Calculated properties

At the DFT-PBEsol level, a neutral P vacancy (next to 1 Al and 3 Ga) in GaAlP2 (space group Pmn21) (under +1.5% of biaxial strain in the (001) plane, 32-atom cell) shows an average nearest-neighbor outward relaxation at the defect site of -0.154 Å and a maximum host-atom displacement of 0.418 Å.
At the DFT-PBEsol level, a neutral Hg vacancy defect (Vac_Hg) in tetragonal HgZnSiSe4 (space group I-4) (35-atom cell, chemical potentials of the pure elements) (remark: doubtful: it includes the strain energy of another functional's geometry) shows a formation energy E_f of 2.44 eV.
At the SCAN level, a (101)-oriented film of PtS (platinum(II) sulfide) (t ≈ 9 Å, outermost S atoms replaced with O) shows a conduction band minimum below the vacuum level of 4.92 eV.
According to MS2, monoclinic TaWMo2N4 (space group P2/m) has a DOS within ~0.4 eV of EF of 0.424 states/eV per atom.
At the DFT-PBE level, the (110) surface of CdSiBi2 (space group I-42d) (6.9 Å film) (remark: doubtful: it includes the strain energy of another functional's geometry) shows a surface energy γ of 0.34 J/m².
At the DFT-PBEsol level, the (100) surface plane of orthorhombic HfZrO4 (HZO) (space group Pmmn) (5.4 Å slab) shows a conduction band minimum below the vacuum level of 2.17 eV.
According to DFT-PBEsol, the (100) surface plane of ε-Ag3Sn (9.5 Å slab) has a surface energy γ of 0.76 J/m².
According to PET-OMat-S (machine-learned potential), a neutral native Al interstitial (Al_i) in trigonal GaAl2As3 (space group P3m1) (36-atom cell, chemical potentials of the pure elements) has a formation energy E_f of 2.61 eV.